DFT results

When the reaction Al(N(CH3)2)2(EtCp)* → Al(N(CH3)2)2* + (EtCp)* on Al/Ru-terminated RuAl(110) is calculated with harmonic transition-state theory on r²SCAN+rVV10//rev-vdW-DF2 (remark: the same calculation in rev-vdW-DF2 missed its lab check on barriers; the slab's lower magnetic state isn't used), the log10 of the backward rate constant in s⁻¹ (300 °C, per site at unit coverages) is 6.6 and the log10 of the reaction probability per collision from the gas (300 °C) is 0.0.
When the reaction OH* → H* + O* on Si/Ti-terminated Ti5Si3(0001) is calculated with harmonic transition-state theory on r²SCAN+rVV10//rev-vdW-DF2 (remark: the same calculation in rev-vdW-DF2 missed its lab check on barriers; run without spin, with rev-vdW-DF2's change with spin added; the program warned about an electronic state; an adsorbed atom has sunk below the surface), the log10 of the backward rate constant in s⁻¹ (300 °C, per site at unit coverages) is -13.3.
When SiH3CH3* → SiH2CH3* + H* over Ni-terminated δ-Ni2Si(100) (axes b < a < c) in the presence of 13.4 Si per nm² (simulation cell of 1.05 nm² in the surface plane) is calculated with harmonic transition-state theory on RPBE//rev-vdW-DF2 (remark: the surface itself rearranges), the log10 of the backward rate constant in s⁻¹ (300 °C, per site at unit coverages) is -4.3 and the log10 of the reaction probability per collision from the gas (300 °C) is -10.6.
We ran harmonic transition-state theory on rev-vdW-DF2 on the reaction HCl* → Cl* + H* on Si-terminated MnP-type RhSi(011) (axes b < a < c) precovered with 15.2 F per nm² (simulation cell of 1.58 nm² in the surface plane) (remark: this method missed its lab check on clean surfaces' barriers; the surface itself rearranges; the layer rearranges into a lower form than its reference; an adsorbed state may be short-lived; the layer has a lower arrangement that the search missed; may include a further rebuilding of the surface; the layer is metastable; only an estimate, as no saddle converged; may be too fast, as any rise to the separated fragments isn't counted; a reactant or product has no intact minimum) and found that its log10 of the backward rate constant in s⁻¹ (300 °C, per site at unit coverages) is 6.9.
We ran harmonic transition-state theory on optB88-vdW//rev-vdW-DF2 on the dissociation of adsorbed SiH2I2 into adsorbed SiHI2 and H on CO-precovered Ni/Si-terminated NiSi(111) (8.6 CO/nm²) (simulation cell of 1.16 nm² in the surface plane) (remark: the same calculation in rev-vdW-DF2 missed its lab check on clean surfaces' barriers; the surface itself rearranges; the layer rearranges into a higher form than its reference, and a lower one may exist; the barrier may be too low, as DFT didn't follow the whole path) and found that its log10 of the backward rate constant in s⁻¹ (300 °C, per site at unit coverages) is -0.9 and its log10 of the reaction probability per collision from the gas (300 °C, if the layer doesn't block it) is -16.8.
When the reaction NH3* + O* → NH2* + OH* on Al-terminated NiAl(100) is calculated with harmonic transition-state theory on RPBE//rev-vdW-DF2, the log10 of the backward rate constant in s⁻¹ (300 °C, per site at unit coverages) is 8.6.
We ran harmonic transition-state theory on optB88-vdW//rev-vdW-DF2 on NH3* + F* → NH2* + HF* over Mo(321) at an F precoverage of 10.8 per nm² (simulation cell of 1.11 nm² in the surface plane) (remark: the same calculation in rev-vdW-DF2 missed its lab check on clean surfaces' barriers) and found that its log10 of the backward rate constant in s⁻¹ (300 °C, per site at unit coverages) is 8.4.
When the reaction H2O* → OH* + H* on Rh(211) precovered with 1.7 hfac per nm² (1.78 nm² cell, hfac: hexafluoroacetylacetonate) is calculated with harmonic transition-state theory on rev-vdW-DF2 (remark: this method missed its lab check on clean surfaces' barriers; the layer has a lower arrangement that the search missed; counts from the reactant's rearranged layer; the search may have missed a lower arrangement of the layer), the log10 of the backward rate constant in s⁻¹ (300 °C, per site at unit coverages) is 3.2.